compound, symmetry, theory, H–neighbour distance averaged over the 2 closest atoms [Å]
K2V2H3FCl4, Fmmm, DFT (PBEsol), 1.824